{"compound": "breaking of the silicon-silicon bond in SiH(OH)2-SiH3 (a molecular model of silicon) by liquid water", "system": "3 further explicit waters, in pure water, an alternative to the lowest path found, associative path", "method": "ωB97M-V/C-PCM//B3LYP-D4", "remark": "this method missed its lab check", "largest free energy barrier at 25 °C measured from the reactants or any preceding minimum [kJ/mol]": 106.1}
{"compound": "gaseous Zn(NH2)⁺", "system": "singlet, cation of: amidozinc", "method": "ωB97X-D3(BJ)", "stockholder (Hirshfeld) charge on Zn [e]": 0.99, "net Hirshfeld charge on the amido (NH2) group [e]": 0.01}
{"compound": "gaseous RuI(CO)4", "system": "name: tetracarbonyliodoruthenium", "method": "ωB97M-V//ωB97X-D3(BJ)", "Ru 4d weight in the excess-electron MO of the relaxed anion [%]": 41, "I 5p weight in the excess-electron MO of the relaxed anion [%]": 20, "C 2p weight in the excess-electron MO of the relaxed anion [%]": 17, "O 2p weight in the excess-electron MO of the relaxed anion [%]": 10, "C 2s weight in the excess-electron MO of the relaxed anion [%]": 8, "rms radius of the added electron's orbital at the anion equilibrium geometry [Å]": 2.1}
{"compound": "β-Si3N4(0001) (6.0 NH2/nm², 6.0 NH/nm²)", "system": "surface N atom (bonded to 2 H and Si, and to Ga of the adsorbate; donating an H bond to N; level with the adsorbate-free surface's top heavy atom) beside the adsorbed product of the step N-GaMe2* + NH3 → N-GaMe(NH2)* + CH4 (earlier: GaMe3 binds at N-H and loses Me as CH4), coverage 0.67 per nm²", "method": "r2SCAN+rVV10", "remark": "the product may have lower forms", "bond distance R(N–H) [Å]": 1.02, "bond distance R(N–Si) [Å]": 1.78, "surface–adsorbate N–Ga bond length [Å]": 2.07, "donated H-bond length (H···N) [Å]": 1.99}
{"compound": "monovacancy on the (111) surface of bcc tungsten", "system": "in a larger cell of 135 sites, ideal cut", "method": "PBEsol", "remark": "the same calculation in r2SCAN missed its lab check on pure metals' adatoms; this ideal face wouldn't be stable in equilibrium", "E_m [eV]": 2.02}
{"compound": "isolated neutral Ca–Nb atom pair", "system": "lowest electronic state found, head-on collision, by centre-of-mass energy", "method": "scalar-relativistic Hartree-Fock", "remark": "not checked against measurements", "minimum approach distance at an energy of 1 eV [Å]": 2.384, "minimum approach distance at an energy of 3 eV [Å]": 2.077, "minimum approach distance at an energy of 10 eV [Å]": 1.699, "minimum approach distance at an energy of 30 eV [Å]": 1.387, "minimum approach distance at an energy of 100 eV [Å]": 1.069, "minimum approach distance at an energy of 300 eV [Å]": 0.816}
{"compound": "amorphous In-Ga-Zn oxide (In:Ga:Zn = 5:1:3)", "system": "O atom (bonded to 1 In, 1 Ga and 1 Zn; 3.22 Å from the defect) at an O vacancy (charge +2; the missing O was bonded to 2 In, 1 Ga and 1 Zn; nearest metals In at 2.3 Å, In at 2.3 Å, Zn at 2.5 Å, Ga at 2.9 Å and In at 3.3 Å)", "method": "HSE06 on r2SCAN geometries", "remark": "such values missed their lab check; a learned potential made the glass; the structure isn't a minimum in HSE06; includes a lasting rearrangement of the glass", "¹⁷O quadrupole coupling constant (C_Q) [MHz]": 5.72}
{"compound": "α-cristobalite SiO2(101) surface with 4.9 single silanol groups per nm²", "system": "Hf atom (in C8H21HfN2; bonded to H and 2 N, and to 2 O of the surface) of the adsorbed product of the step O-Hf(NEt2)3* → O-HfH(NEt2)2* + EtN=CHMe (earlier: Hf(NEt2)4 binds at O-H and loses NEt2 as HNEt2), coverage 0.61 per nm²", "method": "HSE06 ΔSCF on r2SCAN+rVV10 geometries", "remark": "not checked against measurements; the product may have lower forms; less sure for a transition metal in a compound", "core-level Hf 4f7/2 binding-energy shift (relative to Hf bonded to 4 N in gaseous Hf(NEt2)4) [eV]": 0.81}
{"compound": "one Fe atom on free-standing monolayer 1H-MoTe2 with O in place of one Te of the upper face", "method": "rev-vdW-DF2 on r2SCAN+rVV10 geometries", "remark": "not checked against measurements; a trap on the path costs more to leave; from below, a trap on the path costs more to leave; assumes that the spin changes freely; this method shows no barrier at that structure", "energy barrier for penetration through the sheet from below, measured from the landing site [eV]": -0.26}
{"compound": "gallium zinc oxide (amorphous, 1 Ga per 5 Zn)", "system": "Zn atom (bonded to 4 O; 2.41 Å from the defect) at interstitial H (charge -1; as a hydroxyl; nearest metals Zn at 2.4 Å, Zn at 2.4 Å, Zn at 2.6 Å, Zn at 2.6 Å and Zn at 3.3 Å)", "method": "r2SCAN", "remark": "such values missed their lab check; a learned potential made the glass; it may ionize in a larger cell; metals trap two of the electrons, and in HSE06 such forms are almost never as stable as charge +1; includes a lasting rearrangement of the glass", "⁶⁷Zn quadrupolar coupling constant C_Q [MHz]": -21.5, "electric-field-gradient (EFG) asymmetry η": 0.85}
{"compound": "InAl7N8", "space_group": "Cm", "system": "La on Al's site, an ordered alloy, on the 2a site with 4 N neighbours at a mean 1.91 Å", "method": "HSE06", "ZPL (e⁻ capture at q = +1) [eV]": 4.19, "relaxation energy for electron capture in charge state +1 [eV]": 0.66, "mean phonon energy of the q → q − 1 electron-capture transition with q = +1 [meV]": 66, "lower bound on the Huang–Rhys factor S for electron capture in charge state +1": 9.9, "classical nonradiative multiphonon (NMP) barrier for electron capture in charge state +1 [eV]": 4.76, "PL peak position for radiative electron capture by the +1 charge state [eV]": 3.53}
{"compound": "GaPdLi2", "space_group": "No. 216", "method": "LAK", "remark": "not checked against measurements", "ρ₀λ figure of merit in the constant-mean-free-path approximation [×10⁻¹⁶ Ω m²]": 8.17}